Simulation summary

According to r2SCAN, BiScTaO6 [P42nm] has a formation enthalpy of -2.6 eV atom⁻¹.